SrSnO₃ (space group Cmcm), +0.8% axial strain in the [100] direction by DFT-r2SCAN -> static εr 12; vs observed: unstrained SrSnO3 (Pnma): static permittivity = 12 (ceramic)
ordered Mg₀.₅Cd₀.₂₅Zn₀.₂₅S (space group P4̄m2) by DFT-PBEsol -> static εr 8
Rb₂AgAsF₆ (space group Fm3̄m) by DFT-PBEsol -> static εr 16
La₂Ga₂O₂Se₃S (space group Pmc2₁) by DFT-PBEsol -> static εr 22
ordered Rb₀.₂Cs₀.₈F (space group C2/m) by DFT-PBEsol -> static εr 9
CaGaH₅ (space group P2₁) by DFT-r2SCAN -> static εr 19
ordered Mg₀.₄Cd₀.₄Hg₀.₂S (space group Imm2) by DFT-PBEsol -> static εr 10
ordered Mg₀.₂Cd₀.₈S₀.₆Te₀.₄ (space group I4̄m2) by DFT-PBEsol (remark: doubtful) -> static εr 10